With DFT (r2SCAN), we obtain for TiNb3 (No. 71) an electrical resistivity at 300 K of 46 μΩ·cm. In the lab, Nb0.75Ti0.25 (alloy, Im-3m) shows a resistivity of 35 μΩ cm (polycrystal, 300 K, annealed 1000 C, water quenched).
Calculations on Lu3MgCu4Sn4 (No. 215) with DFT (r2SCAN) yield an electrical resistivity at 300 K of 28 μΩ·cm.
Calculations on La3Rh9SiB5 (No. 189) with DFT (r2SCAN) yield an electrical resistivity at 300 K of 30 μΩ·cm.
With DFT-PBEsol, we obtain for KZr11N12 (No. 164) an electrical resistivity at 300 K of 32 μΩ·cm.
With DFT (r2SCAN), we obtain for TiV2AlC2 (No. 194) an electrical resistivity at 300 K of 17 μΩ·cm.
With DFT (r2SCAN), we obtain for Tb2MgNi6Al8Si (Cmmm) an electrical resistivity at 300 K of 13 μΩ·cm.
With DFT (r2SCAN), we obtain for Sc3Al8Ge (No. 12) an electrical resistivity at 300 K of 12 μΩ·cm.
Calculations on TbB2C2 (P4/mbm) with DFT (r2SCAN) yield an electrical resistivity at 300 K of 16 μΩ·cm.
With DFT (r2SCAN), we obtain for PtZn4 (No. 87) an electrical resistivity at 300 K of 11 μΩ·cm.
Calculations on Li2CuAl (No. 216) with DFT (r2SCAN) yield an electrical resistivity at 300 K of 6 μΩ·cm.
Calculations on SmPd5Ag4 (No. 123) with DFT (r2SCAN) yield an electrical resistivity at 300 K of 8 μΩ·cm.
Calculations on Ti3BeB5 (No. 189) with DFT (r2SCAN) yield an electrical resistivity at 300 K of 8 μΩ·cm.
Calculations on CaZn2Al2Ge2 (No. 187) with DFT (r2SCAN) yield an electrical resistivity at 300 K of 22 μΩ·cm.
Calculations on ScNb2B6 (No. 191) with DFT (r2SCAN) yield an electrical resistivity at 300 K of 8 μΩ·cm.
Calculations on Nb3SiC3 (P63/mmc) with DFT (r2SCAN) yield an electrical resistivity at 300 K of 53 μΩ·cm.
With DFT-PBEsol, we obtain for distrontium nitride (No. 166) an electrical resistivity at 300 K of 9 μΩ·cm.
With DFT (r2SCAN), we obtain for Nb2MoTc2 (No. 99) an electrical resistivity at 300 K of 7 μΩ·cm.
Calculations on ScMgIr2 (No. 225) with DFT (r2SCAN) yield an electrical resistivity at 300 K of 4 μΩ·cm.
Calculations on LiCu2O3 (No. 59) with DFT-PBEsol yield an electrical resistivity at 300 K of 19 μΩ·cm.
Calculations on zirconium mononitride (No. 194) with DFT (r2SCAN) yield an electrical resistivity at 300 K of 18 μΩ·cm. In the lab, ZrN (cubic, Fm-3m) shows a resistivity of 21.1 μΩ cm.
Calculations on CaCuZn2 (No. 63) with DFT (r2SCAN) yield an electrical resistivity at 300 K of 16 μΩ·cm.
With DFT (r2SCAN), we obtain for RbRh2As2 (I4/mmm) an electrical resistivity at 300 K of 24 μΩ·cm.
With DFT (r2SCAN), we obtain for CsPt9AgGeAs2 (Amm2) an electrical resistivity at 300 K of 31 μΩ·cm.
With DFT-PBEsol, we obtain for DyAlB4 (Cmmm) an electrical resistivity at 300 K of 11 μΩ·cm.
With DFT (r2SCAN), we obtain for LuHf3Be4Ge3Si (P-6m2) an electrical resistivity at 300 K of 16 μΩ·cm.
With DFT (r2SCAN), we obtain for LiNiBeSi (F-43m) an electrical resistivity at 300 K of 8 μΩ·cm.
With DFT (r2SCAN), we obtain for Zr3VBeB7 (No. 156) an electrical resistivity at 300 K of 10 μΩ·cm.
Calculations on antiperovskite Sc3InN (No. 221) with DFT (r2SCAN) yield an electrical resistivity at 300 K of 22 μΩ·cm.
Calculations on Sc3ZrN4 (Pm-3m) with DFT-PBEsol yield an electrical resistivity at 300 K of 11 μΩ·cm.
With DFT (r2SCAN), we obtain for ScHf5N5 (No. 12) an electrical resistivity at 300 K of 35 μΩ·cm.
Calculations on TbCoC2 (No. 38) with DFT (r2SCAN) yield an electrical resistivity at 300 K of 55 μΩ·cm.
Calculations on PtSi2 (No. 225) with DFT (r2SCAN) yield an electrical resistivity at 300 K of 21 μΩ·cm.